Simulation summary

Task: estimate the r²SCAN result for a freestanding 1.85 nm (100) film of Ag (elemental silver) [#225] (9 monolayers).
Answer: geometry-optimised interlayer separation (layers 1 and 2 from the top) 2.008 angstrom, geometry-optimised interlayer separation (layers 2 and 3 from the top) 2.062 angstrom and geometry-optimised interlayer separation (layers 3 and 4 from the top) 2.064 angstrom

Task: estimate the r²SCAN result for an In vacancy neighboring Al incorporated on the Ga sublattice in InGaZnO₄ (indium gallium zinc oxide) [#10] (Ga and Zn ordered in rows, charge -3, on the In site with 6 O at 2.15 to 2.21 Å, atom: O with 1 Al at 1.78 Å and 2 In at 2.12 Å, 1.8 Å from the defect).
Answer: net Bader charge on O in the ground state -1.42 e and shift in the QTAIM atomic charge of O from its value in the defect-free crystal -0.12 e